DFT results

DFT-PBEsol predicts that Co5 Ni1 Pt2 [R3m] has an E_form of 0.08 eV/atom. MS-B86bl predicts that Al3 Cu1 Si2 Y3 [P-62m] (remark: doubtful: it includes the strain energy of another functional's geometry) has an E_form of -0.65 eV/atom. DFT (LDA) predicts that Al1 Pt1 U1 [P-62m] (remark: doubtful: it includes the strain energy of another functional's geometry) has an E_form of -0.54 eV/atom. DFT-PBEsol gives BeV2O6 [C2] an E_form of -2.41 eV/atom. hybrid DFT (HSE06) predicts that Nb5 Ru1 [P4/mmm] (remark: doubtful: it includes the strain energy of another functional's geometry) has an E_form of -0.20 eV/atom. PBEsol+D3(BJ) gives teepleite (Na2H4BO4Cl) (remark: doubtful: it includes the strain energy of another functional's geometry) an E_form of -1.69 eV/atom. hybrid DFT (HSE06) predicts that Mg4 Se3 Sn1 Te2 [Cm] has an E_form of -1.01 eV/atom. DFT (r2SCAN) predicts that Al2 C1 Ti6 [Fm-3m] has an E_form of -0.47 eV/atom. BEEF-vdW gives Cu2 Ga1 Mn1 [Fm-3m] (remark: doubtful: it includes the strain energy of another functional's geometry) an E_form of -0.02 eV/atom. DFT (r2SCAN) predicts that Ni2CuSn [Pmmm] has an E_form of -0.05 eV/atom. DFT-PBEsol gives Al8 Ni3 Rh1 [Pm-3m] an E_form of -0.49 eV/atom. PET-OMat-S (machine-learned potential) predicts that Ir5 Ru1 [P4/mmm] has an E_form of -0.01 eV/atom.